{"compound": "C49 hafnium disilicide", "method": "PBEsol + Boltzmann transport", "remark": "the same calculation in r2SCAN missed its lab check", "a-axis phonon-limited resistivity at 673 K [μΩ cm]": 33.4, "b-axis phonon-limited resistivity at 673 K [μΩ cm]": 84.7, "phonon-limited electrical resistivity along c at 673 K [μΩ cm]": 28.4, "ρph,avg at 673 K (average over directions) [μΩ cm]": 39.0}
{"compound": "an O vacancy holding one H in amorphous In-Ga-Zn oxide (In:Ga:Zn = 3:2:1)", "system": "charge +1, with H bonded to Ga at 1.60 Å, and 2.81 Å from the nearest O", "method": "DFT-r2SCAN", "remark": "a learned potential made the glass; this method's wavenumbers just missed their lab check", "highest harmonic wavenumber of H [cm^-1]": 1668, "net atomic charge of H from Bader analysis [e]": -0.45}
{"compound": "vitreous ZrO2", "system": "one N2 molecule, at one cell's bottleneck, in a ring of 6 Zr and 6 O atoms, centred 1.32 Å from the nearest atom of the undisturbed glass, closest contact N to O 2.09 Å", "method": "r2SCAN on r2SCAN+rVV10 geometries", "remark": "not checked against measurements; a learned potential made the glass; bonds of the glass change; for the intact gas, which may also react with the glass; a lower path may be missing", "activation energy for permeation, from the gas phase to the top of the easiest path through the glass [eV]": 5.72, "diffusion energy barrier ΔE_diff (top of the easiest pathway through the glass, with the lowest-energy site as zero) [eV]": 4.26}
{"compound": "amorphous InGaZnO_x (In/Ga/Zn molar ratio 2/1/1)", "system": "O atom (bonded to 1 In, 1 Ga and 2 Zn; 2.70 Å from the defect) at interstitial H (charge -1; as a hydroxyl; nearest metals Ga at 2.3 Å, Ga at 2.4 Å, Zn at 2.6 Å, Zn at 2.6 Å and Zn at 2.6 Å)", "method": "DFT-r2SCAN", "remark": "such values missed their lab check; a learned potential made the glass; it may ionize in a larger cell; metals trap two of the electrons, and in HSE06 such forms are almost never as stable as charge +1; the sign means little, as η is near 1", "¹⁷O quadrupole coupling C_Q (eQV_zz/h) [MHz]": 3.81, "quadrupole asymmetry parameter η": 0.95}
{"compound": "tetragonal P42/nmc phase of Hf0.5Zr0.5O2 with Gd (12.5% of cation sites) and Ge (6.25% of cation sites), charge-balanced by vacancies on 3.12% of the O sublattice", "system": "stress-free, one quasi-random Hf13Zr13Gd4Ge2O62 cell", "method": "r2SCAN+rVV10", "remark": "not checked against measurements; the tetragonal cell is distorted, and is tetragonal only on average", "average high-frequency dielectric constant ε∞": 4.77}
{"compound": "HF-assisted hydrolysis of the Si–N bond in the silicon nitride cluster model Si(NH2)3-NH2 in aqueous solution", "system": "3 further explicit waters, etchant at 1 mol/L, associative path", "method": "DLPNO-CCSD(T)/CBS//B3LYP-D4 plus ωB97M-V/SMD solvation", "remark": "this method missed its lab check; ωB97M-V's Si-N barriers are far below those from measured etch rates", "overall free-energy barrier ΔG‡ (25 °C, largest climb from the reactants or any earlier minimum, even an off-pathway one) [kJ mol⁻¹]": 69.7, "common logarithm of the transition-state theory (TST) rate per bond per second in 1 molar etchant at 25 °C": 0.6}
{"compound": "gaseous As(NHMe)2", "system": "name: bis(methylamido)arsenic", "method": "ωB97M-V//ωB97X-D3(BJ)", "remark": "not checked against measurements", "adiabatic ionization potential [eV]": 5.87}
{"compound": "wurtzite gallium nitride", "space_group": "P6_3mc", "system": "B-vacancy pair (B_Ga–V_Ga), net spin 2 μB at charge -1 and 1 μB at charge -2", "method": "DFT-r2SCAN", "remark": "from an extrapolated curve; such barriers missed their lab check, and real ones can be far lower", "classical hole capture barrier at charge -2 from the configuration coordinate diagram [eV]": 1.15}
{"compound": "Ru(0001), with a quarter layer of O in hcp hollows (2×2)", "system": "surface Ru atom (bonded to 9 Ru, and to Cl of the adsorbate; 1.2 Å below the adsorbate-free surface's top heavy atom; one of 3 alike) beside reacted GeCl4 (split into Cl2Ge (on O and Ru) and 2 × Cl (on Ru)), coverage 0.99 per nm²", "method": "r2SCAN ΔSCF on r2SCAN+rVV10 geometries", "remark": "its lab check passed, but had no case like this; other products may be lower", "Ru 3d5/2 core-level binding energy relative to EF (calibrated against one experimental peak) [eV]": 279.68, "Ru 3d5/2 CLS relative to the substrate component [eV]": -0.32, "initial-state component of the Ru 3d5/2 binding energy shift with respect to the substrate line [eV]": -0.23, "core-hole screening contribution to the Ru 3d5/2 BE shift relative to the substrate signal [eV]": -0.09}
{"compound": "bare Cu(111) vs. hydroxylated m-ZrO2(-111), σ(μ-OH) = 4.5 nm⁻²", "system": "initial uptake of HfCl4 after the inhibitor (dimethylamino)trimethylsilane (100 Pa; a layer with a one-molecule gap in each cell wherever it stays), precursor at 10 Pa", "method": "transition-state theory on rev-vdW-DF2//r2SCAN+rVV10 (no better than guessing on published processes)", "remark": "this method missed its lab check on sticking probabilities; first steps on ideal surfaces, not a film's selectivity; the limits are for a further step that takes 1 s or no time; this approach missed its lab check on selectivity", "lower bound on the orders of magnitude by which uptake is faster on Cu(111) than on ZrO2 at 150 °C": -8.8, "upper limit of the log10 uptake-rate ratio Cu(111)/ZrO2 at 150 °C": 0.0}
{"compound": "Ti(NH2)(HF)F2* fragmentation step giving Ti(NH2)F2* + HF* on a TiN(100) slab with an N/Ti mixed termination", "method": "harmonic transition-state theory on optB88-vdW//rev-vdW-DF2", "remark": "the same calculation in rev-vdW-DF2 missed its lab check on barriers; freeing the products takes more than this barrier; a reactant or product has no intact minimum", "log10(kf/s⁻¹) at 200 °C": 9.5, "log10(kf/s⁻¹) at 300 °C": 10.1, "log10(kf/s⁻¹) at 400 °C": 10.6}
{"compound": "reaction BCl(PH3)(g) + e⁻ → BCl⁻(g) + PH3(g)", "method": "B2GP-PLYP-D3(BJ)//ωB97X-D3(BJ)", "remark": "not checked against measurements; a ground state's spin is unsure; the neutral has a lower form", "thermodynamic threshold (T = 0 K) [eV]": 0.11}
{"compound": "the gas-phase reaction Ni(Me-amd)2 → Ni(CH3NCNCH3)(Me-amd) + CH3", "system": "Me-amd: N,N'-dimethylacetamidinate", "method": "ωB97M(2)//PBE0-D3(BJ)", "remark": "not checked against measurements", "molar reaction enthalpy at 298 K [kJ mol⁻¹]": 346.4}
{"compound": "elementary step CH3C* → CH2C* + H* at the Al/Ni-terminated (110) surface of NiAl", "method": "r2SCAN+rVV10//rev-vdW-DF2", "remark": "the same calculation in rev-vdW-DF2 missed its lab check", "transition-state energy relative to the adsorbed reactant [eV]": 0.77}
{"compound": "gaseous IrH", "system": "name: iridium monohydride", "method": "ωB97M-V//ωB97X-D3(BJ)", "positive-ion energy change on relaxing from the neutral's geometry [eV]": 0.00, "anion relaxation energy (E_relaxed − E_neutral geometry) [eV]": 0.00}
{"compound": "gaseous V(OMe)3", "system": "name: trimethoxovanadium", "method": "B2GP-PLYP-D3(BJ)//ωB97X-D3(BJ)", "remark": "the singlet is spin-contaminated, so the true gap may differ much", "ΔE_elec(singlet − triplet) [eV]": 0.34}
{"compound": "zincblende Si0.5Ge0.5", "space_group": "F-43m", "system": "vacancy-vacancy pair (V_Ge–V_Si), an ordered alloy, charge -1, spin 1/2, about C1 symmetry", "method": "r2SCAN on HSE06 geometries", "remark": "the ground state is unsure; sensitive to the k-mesh", "N↑ − N↓ summed over all Ge atoms [electrons]": 0.65, "N↑ − N↓ summed over all Si atoms [electrons]": 0.35}
{"compound": "amorphous Ta2O5", "system": "one H2O molecule, at one cell's lowest site, centred 1.84 Å from the nearest atom of the undisturbed glass, closest contact H to O 1.55 Å", "method": "PBE0-D3(BJ) on r2SCAN+rVV10 geometries", "remark": "not checked against measurements; a learned potential made the glass; bonds of the glass change; for the intact gas, which may also react with the glass", "E_sol (vs. free gas, < 0 if bound) [eV]": -0.90}
{"compound": "the reaction 1/3 Rh(s) + CH3CH2I(g) → 1/3 RhI3(s) + 3/4 C(s) + 5/4 CH4(g)", "method": "RPBE//rev-vdW-DF2", "remark": "not checked against measurements", "ΔEel for the reaction [eV]": -0.80, "reaction free energy ΔG(T = 200 °C, pi = 1 bar for each gas) [eV]": -0.80, "reaction free energy ΔG(T = 300 °C, pi = 1 bar for each gas) [eV]": -0.79, "reaction free energy ΔG(T = 400 °C, pi = 1 bar for each gas) [eV]": -0.78}
{"compound": "amorphous In-Ga-Zn oxide (In:Ga:Zn = 1:2:1)", "system": "Ga atom (bonded to 4 O and 1 H; to 5 O without the defect; 2.06 Å from the defect) at interstitial H (charge -1; as H on metal; nearest metals Zn at 1.5 Å, Ga at 2.1 Å, In at 3.3 Å, Zn at 3.4 Å and Ga at 3.5 Å)", "method": "HSE06 on r2SCAN geometries", "remark": "such values missed their lab check; a learned potential made the glass; usually not the lowest form at this charge; includes a lasting rearrangement of the glass", "nuclear quadrupole coupling constant C_Q of ⁷¹Ga [MHz]": -11.3}
{"compound": "amorphous InGaZnO4 of low density (5.24 g/cm³)", "system": "In atom (with a share of the trapped electrons; neighbours O at 2.17, 2.23, 2.25 and 2.35 Å; nearest metal Ga at 2.70 Å; 1.94 Å from the defect) at an O vacancy (charge 0; the missing O was bonded to 1 In, 1 Ga and 1 Zn; nearest metals Ga at 1.5 Å, In at 1.9 Å, Zn at 3.0 Å, Zn at 3.4 Å and Zn at 3.7 Å)", "method": "LAK on r2SCAN geometries", "remark": "such values missed their lab check, which had only other elements; a learned potential made the glass", "¹¹⁵In NQCC (C_Q) [MHz]": 284, "quadrupole asymmetry parameter η": 0.29}
{"compound": "short-circuited TiN(111)/wz-Al0.67Sc0.33N(0001)/TiN(111) heterostructure with each electrode terminated by its Ti plane", "system": "10 cation planes thick, ordered alloy with zigzag chains of the rarer cation, rock-salt TiN strained to fit the film, abrupt single-domain model", "method": "PBEsol with a finer k-mesh on r2SCAN+rVV10 geometries", "remark": "the same calculation in r2SCAN+rVV10 missed its lab check; the electrode is strained by up to 5.6%; includes any change in the interface's bonding", "change in the interfacial barrier EC − EF on ferroelectric switching (P away from minus toward the electrode) [eV]": -0.99}
{"compound": "electron-impact dissociative attachment of ZrF4(OH2) gas forming ZrF3(OH2) and F⁻", "method": "r2SCAN-D4//ωB97X-D3(BJ)", "remark": "not checked against measurements", "thermodynamic threshold (T = 0 K) [eV]": 3.43}
{"compound": "bond cleavage in MoO2Cl* yielding MoOCl* and O* on the Mo/N-terminated (001) facet of β-phase Mo2N", "method": "r2SCAN+rVV10//rev-vdW-DF2", "remark": "the same calculation in rev-vdW-DF2 missed its lab check", "transition-state energy relative to the adsorbed reactant [eV]": 0.94}